clean W(110) surface, reaction MoCl5 → MoCl4* + Cl* at a full inhibitor layer of acetic acid (bound by AcOH → C2H3O2* + ½ H2; 7.4 per nm²), less one molecule per cell,, lateral cell area: 1.48 nm²; r²SCAN+rVV10 (remark: the inhibitors move aside, over an unknown barrier); reacting Mo-Cl distance at the transition state: 2.64 Å; reacting Cl-W distance at the transition state: 2.78 Å
clean Mo(110) surface, reaction MoCl5 → MoCl4* + Cl* at a full inhibitor layer of isopropanol (bound by iPrOH → C3H7O* + ½ H2; 3.9 per nm²), less one molecule per cell,, lateral cell area: 1.54 nm²; r²SCAN+rVV10 (remark: an unconfirmed saddle; the inhibitors move aside, over an unknown barrier); reacting Mo-Cl distance at the transition state (shorter of two): 2.99 Å; reacting Mo-Cl distance at the transition state (longer of two): 3.65 Å; reacting Mo-Mo distance at the transition state: 3.76 Å
clean TiN(100), reaction MoCl5 → MoCl4* + Cl* at a full inhibitor layer of CF3COOH (bound by CF3COOH → C2O2F3* + ½ H2; 5.6 per nm²), less one molecule per cell,, lateral cell area: 1.78 nm²; r²SCAN+rVV10; reacting Mo-Cl distance at the transition state: 3.10 Å; reacting Cl-Ti distance at the transition state: 2.33 Å